DFT results

[the Bethe-Salpeter equation for an X-ray absorption spectrum (on r²SCAN's bands)] zircon-type HoAsO₄: O K-edge XANES first-peak cross section (BSE) = 2.24 Mb
[the Bethe-Salpeter equation for an X-ray absorption spectrum (on r²SCAN's bands)] K2NiF4-type TiSr₂O₄: O K-edge XANES first-peak cross section (BSE) = 1.70 Mb
[the Bethe-Salpeter equation for an X-ray absorption spectrum (on r²SCAN's bands)] monazite-type SrSeO₄ (remark: at one of O's 4 sites): O K-edge XANES first-peak cross section (BSE) = 3.19 Mb
[the Bethe-Salpeter equation for an X-ray absorption spectrum (on r²SCAN's bands)] RbCuO2 (Cmcm): O K-edge XANES first-peak cross section (BSE) = 3.13 Mb
[the Bethe-Salpeter equation for an X-ray absorption spectrum (on r²SCAN's bands)] trigonal RbGeIO₆ (P312, trigonal): O K-edge XANES first-peak cross section (BSE) = 2.33 Mb
[the Bethe-Salpeter equation for an X-ray absorption spectrum (on r²SCAN's bands)] triclinic PbLiP₃O₉ (P-1, triclinic) (remark: at one of O's 9 sites): O K-edge XANES first-peak cross section (BSE) = 2.57 Mb
[the Bethe-Salpeter equation for an X-ray absorption spectrum (on r²SCAN's bands)] monoclinic NbSbO₅ (C2/c, monoclinic) (remark: at one of O's 3 sites): O K-edge XANES first-peak cross section (BSE) = 1.76 Mb
[the Bethe-Salpeter equation for an X-ray absorption spectrum (on r²SCAN's bands)] triclinic Ag₁₀Si₄O₁₃ (P-1, triclinic) (remark: at one of O's 13 sites): O K-edge XANES first-peak cross section (BSE) = 0.84 Mb
[the Bethe-Salpeter equation for an X-ray absorption spectrum (on r²SCAN's bands)] monoclinic W₄ZrO₁₂ (P2₁/c, monoclinic), element: O: O K-edge XANES first-peak cross section (BSE) = 1.44 Mb
[the Bethe-Salpeter equation for an X-ray absorption spectrum (on r²SCAN's bands)] rhombohedral NiMgLa₂O₆ (R-3, rhombohedral): O K-edge XANES first-peak cross section (BSE) = 1.72 Mb
[the Bethe-Salpeter equation for an X-ray absorption spectrum (on r²SCAN's bands)] KDy(CO3)2 (C2/c), element: O, site: O2 (remark: at one of O's 3 sites): O K-edge XANES first-peak cross section (BSE) = 1.88 Mb
[the Bethe-Salpeter equation for an X-ray absorption spectrum (on r²SCAN's bands)] β-Zn₃P₂O₈ (remark: at one of O's 8 sites): O K-edge XANES first-peak cross section (BSE) = 2.65 Mb
[the Bethe-Salpeter equation for an X-ray absorption spectrum (on r²SCAN's bands)] triclinic Ga₄Ba₃O₉ (P-1, triclinic) (remark: at one of O's 9 sites): O K-edge XANES first-peak cross section (BSE) = 1.47 Mb
[the Bethe-Salpeter equation for an X-ray absorption spectrum (on r²SCAN's bands)] rhombohedral PtZnSr₃O₆ (R-3c, rhombohedral): O K-edge XANES first-peak cross section (BSE) = 2.08 Mb
[the Bethe-Salpeter equation for an X-ray absorption spectrum (on r²SCAN's bands)] hexagonal CaO (P6₃/mmc, hexagonal): O K-edge XANES first-peak cross section (BSE) = 2.09 Mb
[the Bethe-Salpeter equation for an X-ray absorption spectrum (on r²SCAN's bands)] orthorhombic AgNa₃O₂ (Ibam, orthorhombic): O K-edge XANES first-peak cross section (BSE) = 1.67 Mb